HfI4 adsorbed on dried amorphous SiO2, with strained, exposed Si and 1.4 free OH per nm², coverage 0.69 per nm², intact by r2SCAN+rVV10 (remark: one small patch, and a learned potential made the glass; the surface is metastable, as it has a lower form; at best metastable, as a reacted form is lower in r2SCAN+rVV10) -> distortion energy of the surface on adsorption 0.19 eV, E_def(adsorbate) 0.54 eV, ΔE_int of the deformed adsorbate and slab -1.89 eV, nonlocal dispersion contribution to the adsorption energy -0.58 eV, adsorption ΔZPE 0.01 eV, highest-frequency harmonic mode of the adsorbate 208 1/cm
Si(OEt)4 adsorbed on hydroxylated monoclinic HfO2(-111), with 2.3 terminal OH and 2.3 bridging OH per nm², 0.76 intact molecules per nm² by r2SCAN+rVV10 -> distortion energy of the surface on adsorption 1.96 eV, E_def(adsorbate) 4.31 eV, ΔE_int of the deformed adsorbate and slab -8.90 eV, nonlocal dispersion contribution to the adsorption energy -0.98 eV
BuNH2 adsorbed on Si(100)-(2×1), with one Cl on each dimer atom, 0.85 intact molecules per nm² by r2SCAN+rVV10 -> distortion energy of the surface on adsorption 1.61 eV, E_def(adsorbate) 0.09 eV, ΔE_int of the deformed adsorbate and slab -2.25 eV, nonlocal dispersion contribution to the adsorption energy -0.41 eV
CoCp2 adsorbed on fluorinated α-Al2O3(0001), with 15.3 bridging F per nm², 0.73 intact molecules per nm² by r2SCAN+rVV10 -> distortion energy of the surface on adsorption 0.00 eV, E_def(adsorbate) 0.00 eV, ΔE_int of the deformed adsorbate and slab -0.40 eV, nonlocal dispersion contribution to the adsorption energy -0.33 eV
Cl2 on F-terminated wurtzite ZnO(10-10), 11.9 F per nm², 0.75 intact molecules per nm² by r2SCAN+rVV10 (remark: the surface is metastable, as it has a lower form) -> distortion energy of the surface on adsorption 0.09 eV, E_def(adsorbate) 0.00 eV, ΔE_int of the deformed adsorbate and slab -0.54 eV, nonlocal dispersion contribution to the adsorption energy -0.24 eV, adsorption ΔZPE 0.03 eV, highest-frequency harmonic mode of the adsorbate 530 1/cm
GeH4 adsorption on TiN(111) carrying a complete O overlayer in the positions of the next N plane, 1.08 intact molecules per nm² by r2SCAN+rVV10 (remark: an idealized termination) -> distortion energy of the surface on adsorption 0.00 eV, E_def(adsorbate) 0.00 eV, ΔE_int of the deformed adsorbate and slab -0.22 eV, nonlocal dispersion contribution to the adsorption energy -0.16 eV, adsorption ΔZPE 0.02 eV, highest-frequency harmonic mode of the adsorbate 2166 1/cm
BuNH2 adsorbed on bare Ru(0001), 0.99 intact molecules per nm² by r2SCAN+rVV10 -> distortion energy of the surface on adsorption 0.06 eV, E_def(adsorbate) 0.08 eV, ΔE_int of the deformed adsorbate and slab -1.99 eV, nonlocal dispersion contribution to the adsorption energy -0.57 eV
NH3 adsorption on AlN(10-10) bearing Al–NH2 and N–H terminations, one per top atom, 1.08 intact molecules per nm² by r2SCAN+rVV10 -> distortion energy of the surface on adsorption 0.04 eV, E_def(adsorbate) 0.00 eV, ΔE_int of the deformed adsorbate and slab -0.40 eV, nonlocal dispersion contribution to the adsorption energy -0.11 eV, adsorption ΔZPE 0.06 eV, highest-frequency harmonic mode of the adsorbate 3577 1/cm